{"compound": "thermal atomic layer deposition of Cu on Cu(111) using Cu(hfac)2 followed by H2O2", "system": "doses: 10 Pa for 2 s then 100 Pa for 10 s, with 5 s purges, hfac: hexafluoroacetylacetonate", "method": "a mean-field microkinetic model on r²SCAN+rVV10//rev-vdW-DF2 (worse than guessing on published processes)", "remark": "this model missed its lab check; the precursor already loosens a ligand as it lands; the model has no sink for the precursor's carbon, so any that stays limits growth; saturation is unsure, as dense layers rebuild the surface", "T_min of the ALD window (scan range 50–400 °C) [°C]": 300}